DFT results

[r2SCAN + T-matrix and Boltzmann transport] c-silicon, substitutional H dopant (H_Si), q = +1, H relaxed off-site to a vacancy–interstitial-like geometry, no electron–phonon scattering, defect density 1e20 cm⁻³ (remark: this method missed its lab check on dopants that give free carriers; rough, as an atom is too loosely held to be harmonic): lattice thermal conductivity at 300 K (with only the defect's mass change) = 131 W/(m K), lattice thermal conductivity at 300 K (with only the defect's force-constant change) = 47.4 W/(m K)
[r2SCAN+rVV10] a 6-atom Ru cluster on bare AlN(10-10), lowest heaped or upright form (remark: the program warned about an electronic state): shortest Ru-Ru distance within the cluster = 2.24 Å, shortest distance to a surface N atom = 2.23 Å, net Bader charge on the cluster = -0.50 e, net Hirshfeld spin moment on the cluster = 0.1 μB, adhesion energy against the free cluster frozen in this shape (positive if bound) = 9.14 eV
[B2GP-PLYP-D3(BJ)//ωB97X-D3(BJ)] electron-induced dipolar dissociation of gaseous CFClBrI into F⁻ and CClBrI⁺ (remark: not checked against measurements): thermochemical threshold energy at 0 K = 8.59 eV
[CCSD(T)//ωB97X-D3(BJ)] dissociative ionization of gas-phase OsO3F by electron impact to give OsO3⁺ + F + 2e⁻ (remark: not checked against measurements; some of this molecule's thresholds have a large triples correction): thermochemical threshold energy at 0 K = 13.65 eV
[optB88-vdW//rev-vdW-DF2] an adlayer of N(CH3)2 on Si-terminated CoSi2(111), 1.12 nm² cell (remark: not checked against measurements; the surface itself rearranges; a forced packing, past saturation): mean formation energy per adsorbate (8.1 per nm², against CH4(g), NH3(g) and H2(g)) = 2.94 eV
[r2SCAN+rVV10] polar orthorhombic Hf0.5Zr0.5O2 with Ge substituting for 6.25% of the cations, film orientation (001), biaxial strain +1%, one Hf15Zr15Ge2O64 SQS, switching path: uniform, via tetragonal (remark: the tetragonal structure is distorted): mean travel of the anions relative to the cations = 0.453 Å, effective charge of an anion over its travel = -1.89 e
[HSE06] Hf0.5Zr0.5O2, tetragonal, S.G. P42/nmc, cation sites 6.25% Ga and 6.25% Ta, 0 GPa, Hf14Zr14Ga2Ta2O64 quasirandom supercell, single configuration (remark: not checked against measurements; the tetragonal cell is distorted, and is tetragonal only on average): shortest edge of the pseudocubic cell = 5.062 Å, middle edge of the pseudocubic cell = 5.094 Å, longest edge of the pseudocubic cell = 5.255 Å
[a collision-limit estimate on r2SCAN-D4//PBE0-D3(BJ)] gas-phase reaction ZnHMe → ZnH + Me (remark: not checked against measurements): log10 of an upper bound on the high-pressure rate constant in s⁻¹ (200 °C) = -14.2, log10 of an upper bound on the high-pressure rate constant in s⁻¹ (300 °C) = -8.7, log10 of an upper bound on the high-pressure rate constant in s⁻¹ (400 °C) = -4.8
[ωB97M-V//ωB97X-D3(BJ)] loss of I⁻ from SiI2 on gas-phase electron attachment to leave neutral SiI (remark: not checked against measurements): thermochemical threshold energy at 0 K = -0.11 eV
[rev-vdW-DF2] TaSi2(10-12) slab with one Ag atom substituted at the Ta site 1.2 Å below its Si-terminated surface, Ag shifts off the site during geometry optimization: height of Ag above the clean surface's top atoms = -0.45 Å, displacement of Ag from the lattice site = 0.82 Å, distance from Ag to the nearest Si = 2.73 Å, distance from Ag to the nearest Ta = 3.22 Å, Bader charge of Ag = -0.10 e, largest displacement of a host atom = 0.48 Å
[r2SCAN] alpha-quartz silica (P3221), O self-interstitial next to an As-for-Si substitution (O_i–As_Si), charge state +1 (remark: such values missed their lab check; the frozen core may make Si's shifts 10 to 20% too large): initial-state Si 2p binding-energy shift from the perfect crystal (one atom 3.0 Å from the defect's centre) = 0.94 eV, initial-state Si 2p binding-energy shift from the perfect crystal (one atom 3.2 Å from the defect's centre) = 1.19 eV, initial-state Si 2p binding-energy shift from the perfect crystal (one atom 3.3 Å from the defect's centre) = 1.27 eV, initial-state Si 2p binding-energy shift from the perfect crystal (one atom 3.5 Å from the defect's centre) = 1.28 eV
[PBEsol on HSE06 geometries] orthorhombic HfO2(100) film on an amorphous Al2O3 substrate, mean line of the regular O atoms inside the amorphous Al2O3 in a stack (remark: one small model of the interface): standard deviation over atoms of the initial-state O 1s shift = 0.40 eV